DFT results

monoclinic RhSbAs (P2₁/c)
functional: HSE06 with spin-orbit coupling where it matters, averaged at 300 K, over all directions
average effective mass of holes with the HSE06 hybrid functional: 0.37 m₀

Tm2TeS2 (Immm)
functional: HSE06 with spin-orbit coupling where it matters, averaged at 300 K, over all directions
remark: without spin-orbit coupling
average effective mass of holes with the HSE06 hybrid functional: 0.38 m₀